Simulation summary

crystal & symmetry & system & theory & remark & result & experiment \\
\hline
barium lanthanum hafnium oxide BaLaHf2O5 & P4/mmm, no. 123 & - & HSE06 & doubtful: it includes the strain energy of another functional's geometry & E_f -3.11 eV/atom & - \\
intermetallic Ru7Pt & Fmm2, no. 42 & - & GFN1-xTB (tight binding) & - & volume 14.5 Å3/atom & - \\
ordered Sn0.5Ge0.5S0.5Te0.5 & Pm, no. 6 & under biaxial strain of +0.5% in the (100) plane & PBEsol & - & maximum first-shell Sn–neighbour separation r_max 3.220 Å; out-of-plane strain ε⊥ for the (100) orientation -0.406 % & - \\
intermetallic BaCaCdAg & Amm2, no. 38 & - & r2SCAN+SOC & - & volume 33.8 Å3/atom & - \\
Ca4AsSe2Cl & I4/mmm, no. 139 & - & PET-MAD-S 1.6 (machine-learned potential) & - & incompressibility 44 GPa & - \\
intermetallic CaRuAl2 & P4/mmm, no. 123 & - & PET-OMAD-S (machine-learned potential) & - & elastic stiffness coefficient c44 67.16 GPa; Poisson's ratio (Voigt–Reuss–Hill average) 0.215; longitudinal wave velocity of the polycrystalline aggregate 6.067 km s⁻¹; polycrystalline shear wave velocity 3.657 km s⁻¹; θD from elastic constants 461.5 K & - \\
ordered In0.8Ga0.2As & Imm2, no. 44 & uniaxial [100] strain of -3%, laterally clamped & HSE06 & - & calculated min. direct gap 0.530 eV & In0.8Ga0.2As (alloy, F-43m): band gap = 0.51 eV (film, 300 K, direct, epitaxial single crystal on (100) GaAs, n = 1e17 to 1e18 cm-3, electroreflectance) \\
La2Pt2Mg & Immm & - & SevenNet-0 (machine-learned potential) & doubtful: it relaxed to a cell whose proportions differ from the given one's by over 8% & incompressibility 82 GPa & - \\
chalcopyrite magnesium silicon arsenide & I-42d, no. 122 & at 1 GPa & r2SCAN+D3(BJ)-ATM & - & lowest ω_opt(Γ) (< 0 if imaginary) 82.48 cm-1; average high-frequency dielectric constant 8.611; direction-averaged n(0) 2.934 & - \\
intermetallic MnPt2Ga & Fm-3m, no. 225 & - & WC & - & net magnetic moment μ 1.02 μB per atom & - \\
intermetallic MgNbAl4 & F-43m, no. 216 & - & TM & - & calculated band gap 0.00 eV & - \\
LiHgBr3 & C2/m & - & HSE06+D3(BJ) & - & E_f -1.15 eV/atom & - \\